compound & space group & case & method & result & expt. \\
\hline
HgMg₂S₃ & Fdd2 & - & DFT-r2SCAN & formation energy -1.16 eV per atom & - \\
Cu2Mn3O8 & C2/m & - & DFT-r2SCAN & bulk modulus 161 GPa & - \\
HfTe3 & Cmcm & - & r2SCAN+rVV10 & barrier to sliding 4.48 meV/Å²; barrier to sliding, at the harder gap if there are two 4.48 meV/Å² & - \\
CoGa₁₂Y₄ & Im-3m & - & revTPSS & magnetic moment 0.00 μB per atom & - \\
S₄SeZn₅ & I-4 & - & DFT-HSE06 & calculated band gap 3.06 eV & - \\
BaS₃Sn & Pnma & - & HSE06 with spin-orbit coupling & excess of the least direct gap over the band gap by HSE06 with spin-orbit coupling 0.23 eV; narrowing of HSE06's band gap by spin-orbit coupling 0.00 eV & - \\
Hf₂InN & P6₃/mmc & face: (0 0 1) & DFT-r2SCAN & surface energy of the lowest termination of (001) 1.23 J/m²; work function of the lowest termination of (001) 4.06 eV & - \\
CoFe₇ & Im-3m & - & DFT-r2SCAN & energy of the cheapest swap of two unlike atoms -0.07 eV & - \\
wurtzite MgSe & - & - & DFT-HSE06 & calculated band gap 3.68 eV & MgSe (zinc blende, F-43m): band gap 4.05 eV (300 K) \\
BeGa₂Te₄ & I-4 & - & G₀W₀@r2SCAN (with r2SCAN's spin-orbit coupling added) & calculated least direct gap by G0W0 with spin-orbit coupling 1.90 eV; calculated excess of the least direct gap over the band gap by G0W0 with spin-orbit coupling 0.28 eV & - \\
antiperovskite Yb3SnO & Pm-3m & - & DFT-r2SCAN & magnetic moment 0.00 μB per atom & - \\
Au₅LaSc₄ & P4/mmm & - & r2SCAN+rVV10 & magnetic moment 0.00 μB per atom & - \\
La3MgAlS7 & P63 & - & DFT-r2SCAN & magnetic moment 0.00 μB per atom & - \\
K2B4O5(OH)4·H2O & P-1 & (001) surface & DFT-r2SCAN & surface energy 0.30 J/m² & - \\
Sr2Co3O8 & R-3m & - & DFT-r2SCAN & density 5.06 g/cm³; energy above competing phases 106 meV/atom; cohesive energy 4.85 eV/atom & - \\
BaCuS₃Sc & Cmcm & elements: metals & DFT-r2SCAN & energy of the cheapest swap of two unlike atoms 2.34 eV & - \\